Calculated properties

formula & symmetry & case & theory & remark & result & expt. \\
\hline
Ge3N4 & I-43d & neutral F interstitial, 28-atom cell & DFT (PBEsol) & - & largest spin moment on one atom 0.090 μB & - \\
RuSi & P-6m2 & - & DFT (PBEsol) & - & volume 13 Å³/atom & - \\
NiCu$_{3}$ & Pm$\bar{3}$m & - & DFT (PBEsol) & - & bulk modulus 184 GPa & - \\
hcp gold(10$\bar{1}$0) & P6$_{3}$/mmc & 10.1 Å film & DFT (PBE) & - & work function 5.2 eV & Au (Fm-3m): work function 4.9 eV (value at 0 K) \\
platinum (Pt) & Fm$\bar{3}$m & point defect Co$_\text{Pt}$, 1 in 27 & DFT (PBE) & - & density of states within about 0.4 eV of the Fermi level 1.494 states/eV per atom; spin polarisation near the Fermi level -9.47 %; net spin moment of the cell 4.21 μB; largest spin moment on one atom 2.255 μB & - \\
zinc-blende indium nitride & - & - & DFT (PBEsol) & - & bulk modulus 135 GPa & InN (wurtzite, P63mc): bulk modulus 125.5 GPa (fitted with unusually high pressure derivative 12.7, angle-dispersive X-ray diffraction) \\
LiS & P63/mmc & - & PBE+D3(BJ) & - & mean electron effective mass 0.51 m_e & - \\
TiVO4 & I-4m2 & (100) surface, 7.5 Å film & DFT (PBE) & - & net magnetic moment 0.2 μB/atom & - \\
Cd3SSeTe & Imm2 & - & Stillinger-Weber (force field) & - & bulk modulus 50 GPa & - \\
MnNbGe$_{4}$ & - & (100)-oriented film, about 8 Å thick ({001} on the underlying tetragonal axes), with Sn for the outermost Ge & DFT (PBE) & - & work function 4.4 eV & - \\
In$_{2}$PAs & P3m1 & neutral point defect As$_\text{P}$, 36-atom cell, from the pure elements & DFT (PBEsol) & - & formation energy 0.0 eV & - \\
Pt$_{2}$GeSi & Pmn2$_{1}$ & - & revPBE & - & density of states within about 0.2 eV of the Fermi level 0.228 states/eV per atom & - \\
SnSi$_{5}$(010) & Imm2 & 17.8 Å film, hydrogen-capped & DFT (LDA) & - & calculated smallest direct gap 0.458 eV & - \\
Rh2Al9 & P21/c & - & SevenNet-0 (machine-learned potential) & - & formation energy -0.5 eV/atom & - \\
Al$_{8}$Zr$_{2}$CaSr & R3m & point defect Ti$_\text{Zr}$ (next to 12 Al, 1 Ca and 3 Zr), 1 in 8 & DFT (r2SCAN) & - & substitution energy 0.9 eV & - \\
Nb$_{4}$S$_{4}$Te$_{3}$Se & - & isolated sheet & DFT (PBEsol) & doubtful & work function 5.4 eV & - \\